Simulation summary

A C dopant on an O site in monoclinic HfO₂ (at the O site with 4 Hf neighbors (average distance 2.20 Å), spin moment 0 μB in the 0 charge state and 1 μB in the -1 charge state) was studied in r²SCAN (remark: one charge is never the lowest (negative U); the spin is unsure; a lower electronic state was found; one vibration describes it poorly; such values missed their lab check), where its Huang–Rhys factor in charge state 0, starting from the geometry of charge state -1 equals 43, its ħω_eff, charge state q = 0, along the 0/-1 configuration coordinate equals 34 meV and its ħω_eff, charge state q = -1, along the 0/-1 configuration coordinate equals 31 meV.

A P dopant on an O site in quartz (O₂Si) (P3₂21, #154) (total magnetic moment 1 μB for q = +2 and 2 μB for q = +1, metastable configuration at q = +1) was studied in r²SCAN (remark: it has rearranged away from the named sites; a lower electronic state was found; one vibration describes it poorly; such values missed their lab check), where its Huang–Rhys factor in charge state +2, starting from the geometry of charge state +1 equals 42, its ħω_eff, charge state q = +2, along the +2/+1 configuration coordinate equals 32 meV, its Huang–Rhys factor in charge state +1, starting from the geometry of charge state +2 equals 190, its ħω_eff, charge state q = +1, along the +2/+1 configuration coordinate equals 15 meV and its PL FWHM (0 K, electron capture, initial charge +2) equals 0.69 eV.